We ran r2SCAN on the Rh$_3$Co$_4$(11$\bar{2}$0) surface (R$\bar{3}$m, no. 166) (3.9 Å film) and found that its magnetization M is 1.7 μB/atom.